The etch step CH2F2(g) → CH2F (on 1 O) + F (on 1 Ge) (CH2F2 breaking its C-F bond) on GeO₂(110) (rutile, P4_2/mnm, clean surface) (supercell cross-section 1.07 nm²) was studied in r2SCAN+rVV10 (remark: sensitive to the slab's thickness), where its calculated band gap of the thin slab before the reaction step, including surface states equals 2.26 eV, its calculated transition-state bandgap of the thin slab with surface states equals 2.31 eV and its calculated bandgap of the thin slab with surface states in the adsorbed-product configuration equals 2.32 eV.

Within r2SCAN+rVV10, the band of the O-H stretch of hydrogen-bonded OH bonded to Si (one mode per cell) at the reacting site after the step O-H* + O-HfBr3* → (O)2HfBr2* + HBr (earlier: HfBr4 binds at O-H and loses Br as HBr) on amorphous SiO₂ surface carrying 4.1 × 10¹⁴ OH/cm² (supercell cross-section 1.5 nm²) (remark: not checked against measurements; one small patch, and a learned potential made the glass; the product may have lower forms) is found to have an out-of-plane IR intensity per cell of 1.0 km/mol.

a rearranged form of fluorinated α-Al2O3(1-102), with terminal F and bridging F, after replacing 3.3 O per nm² by 2 F each (1.22 nm^2 surface supercell) was studied in r2SCAN+rVV10 (remark: a rebuilt layer, which a real surface needn't reach), where its surface-modification-induced change in vacuum level relative to the electrostatic potential at the slab center equals 0.48 eV.

Within DFT (r2SCAN), a Zn atom (bonded to 4 O; 3.46 Å from the defect) at an O vacancy holding one H (charge +1; as H on metal; the missing O was bonded to 1 In, 1 Ga and 1 Zn; nearest metals Ga at 1.8 Å, Zn at 2.3 Å, In at 2.6 Å, Ga at 3.2 Å and Zn at 3.3 Å) in amorphous In-Ga-Zn oxide (In:Ga:Zn = 1:2:1) (remark: not checked against measurements; a learned potential made the glass; without the cell's charged background, about 0.2 eV higher per unit of positive charge; with the core hole its sign may differ) is found to have an initial-state Zn 1s core-level shift (CLS) from the mean Zn binding energy in the defect-free film of -0.27 eV and an initial-state Zn 1s core-level shift (CLS) from the same atom's binding energy in the pristine structure of -0.10 eV.

The etch step (*Ge)GeH3 → *GeH + GeH2(g) (GeH2 leaving; once the site has reacted with 2 H2) on Ge(111), with one H on each top Ge atom (1.25 nm² cell) was studied in RPBE//r2SCAN+rVV10 (remark: r2SCAN+rVV10 missed its lab check on desorption; may include the relief of strain in an etched pit), where its reaction energy to separated products equals 1.22 eV.

One impact of a neutral 25 eV Xe atom on Si(100)-(2×1) surface with all dimers doubly occupied by Br (one per dimer atom) (incident along the surface normal, on a trajectory passing 0.93 Å from the Br atom 2.1 Å above the top and 0.70 Å from the Si atom at the top, substrate at 0 K, depth measured down from the topmost host atom, negative above it) was studied in r2SCAN molecular dynamics (remark: one trajectory, not a mean), where its kinetic energy of the projectile at t = 1.3 fs equals 25.02 eV, its kinetic energy of the projectile at t = 11.6 fs equals 24.99 eV, its kinetic energy of the projectile at t = 22.3 fs equals 24.54 eV, its kinetic energy of the projectile at t = 33.3 fs equals 21.87 eV, its kinetic energy of the projectile at t = 45.7 fs equals 12.97 eV and its kinetic energy of the projectile at t = 48.7 fs equals 10.79 eV.

Within HSE06 ΔSCF on r2SCAN geometries, an O atom (neighbours Zn at 1.89 Å (which has 4 O), Zn at 1.91 Å (4 O), In at 2.13 Å (6 O)) in amorphous multicomponent oxide with In, Ga and Zn cations in a mole ratio of 1:1:2 (pristine structure from quench run 8) (remark: not checked against measurements; a learned potential made the glass) is found to have a ΔBE(O 1s) relative to the O mean in the defect-free film of -0.60 eV.

amorphous indium gallium oxide (In:Ga = 1:2 in atomic ratio) with interstitial hydrogen (N = 180 atoms, sample 8) was studied in r2SCAN + transition-state theory (remark: a learned potential made the glass; the activation energy is too high, to judge by measurements), where its log10 D (cm²/s) at 100 °C, q = +1 equals -21.2, its log10 D (cm²/s) at 200 °C, q = +1 equals -16.9, its log10 D (cm²/s) at 300 °C, q = +1 equals -14.2 and its log10 D (cm²/s) at 400 °C, q = +1 equals -12.2.

Within rev-vdW-DF2, Pd substituting for one Mo atom at a depth of 2.4 Å in Si-terminated Mo₃Si(110) is found to have a height of Pd relative to the top atomic plane of the clean surface of -2.40 angstrom, a Pd displacement from the ideal lattice site of 0.07 angstrom, a minimum Pd–Si interatomic distance of 2.43 angstrom, a minimum Pd–Mo interatomic distance of 2.58 angstrom, a q_Bader(Pd) of -0.71 e and a maximum host-atom displacement Δr_max of 0.24 angstrom.

The (Ba_{Hf} + V_{O}) complex in monoclinic hafnium oxide (space group P2₁/c) (3-fold Hf-coordinated O site, mean distance 2.08 Å, total magnetic moment 0 μB for q = +2 and 1 μB for q = +1) was studied in DFT (r2SCAN) (remark: one charge is never the lowest (negative U); this method missed its lab check), where its (2+/+) thermodynamic transition level above the valence band edge equals 0.21 eV and its (2+/+) thermodynamic transition level below the conduction band edge equals 4.38 eV.

Within r2SCAN-D4/SMD//B3LYP-D4, the aqueous cleavage of the Si-O bond of Si(C₆H₅)(OH)₂-OSiH₃ (a cluster model of a low-k film or a silane's monolayer) by water (helped by H₃PO₄) (3 additional explicit water molecules, 1 M etchant, associative mechanism) (remark: this method missed its lab check) is found to have a ΔG‡ at 25 °C (maximum rise in G from the reactants or any prior minimum) of 74.8 kJ mol⁻¹ and a per-bond log10 TST rate (rate in s⁻¹) for 1 M etchant at T = 25 °C of -0.3.

An O atom (bonded to 2 Ga and 1 Zn at 1.82 to 2.07 Å) in amorphous gallium zinc oxide with an atomic Ga:Zn ratio of 5:1 (pristine structure from quench run 8) was studied in LAK on r2SCAN geometries (remark: such values missed their lab check; a learned potential made the glass; the sign means little, as η is near 1), where its oxygen-17 quadrupolar coupling C_Q equals 4.11 MHz.